First-principles data

Q: What does PBE give for In3Pb2 (C2/m, monoclinic)?
A: The theoretical density is 8.647 g/cc, the mean nearest-neighbor separation is 3.388 Å, the a-axis length is 17.88 Å, the cell length b is 4.736 Å, the cell length c is 3.490 Å and the angle between the a and c axes of the conventional cell is 99.53 deg.

Task: estimate the PBEsol result for Na2PtCl6 (Fm-3m).
Answer: theoretical density 3.530 g/cc, mean nearest-neighbor separation 2.540 Å, a-axis length 9.487 Å and ⟨d⟩ from the Na site to its 12 NNs 3.355 Å